Br₃CsK₂ (space group I4/mmm, no. 139)
functional: rSCAN
remark: doubtful: it includes the strain energy of another functional's geometry
energy relative to the P-3m1 structure: 21.27 meV/atom

La₂O₃ (space group R-3c, no. 167)
functional: HSE06
remark: doubtful: it includes the strain energy of another functional's geometry
energy relative to the P-3m1 structure: 38.32 meV/atom

tetragonal GeP
functional: HSE06+D3(BJ)
remark: doubtful: it includes the strain energy of another functional's geometry
energy relative to the P-3m1 structure: 16.15 meV/atom

Hf₂N (space group I4₁/amd, no. 141)
functional: WC
remark: doubtful: it includes the strain energy of another functional's geometry
energy relative to the P-3m1 structure: 9.44 meV/atom